Mg3Rh2Cu (P4/mmm) by PBEsol+DMFT -> largest screened d-shell local moment in the paramagnetic phase 0.036 Bohr magnetons, maximum short-time (τ = 0) d-shell moment 0.970 Bohr magnetons, QP mass enhancement 1.077
FrOsF6 (R-3), neutral Li interstitial, 24-atom cell, from the pure elements by BEEF-vdW (remark: doubtful: it includes the strain energy of another functional's geometry) -> formation energy -2.8 eV
ordered Ta0.5Nb0.5P (C2, No. 5), Mo on the Ta site (site 2 of 2), 1-in-9 replacement by DFT-PBEsol -> energy of substitution 0.6 eV
ordered Sn0.25Si0.25Ge0.5 (P-4m2, No. 115), Pb on the Si site (site 1 of 2), 1-in-8 replacement by DFT-PBEsol -> energy of substitution 0.6 eV
SrAgBiSe3 (P21/m), neutral Se vacancy (next to 1 Ag, 2 Bi and 3 Sr), 24-atom cell, from the pure elements by PET-MAD-S 1.6 (machine-learned potential) -> formation energy 2.3 eV
Cd1 Zr1 (P4/nmm, No. 129), (110) slab, t_film = 4.3 Å by DFT (LDA) -> N(E) within ~0.2 eV of EF 1.087 states/eV per atom
C1 Ga1 Ti6 (R-3, No. 148), (11-20) slab, t_film = 3.9 Å by DFT (LDA) -> calculated E_gap 0.0 eV
La2BiO2 (I4/mmm), B substituting for O, 25% B by r2SCAN+SOC -> N(E) within ~0.4 eV of EF 0.300 states/eV per atom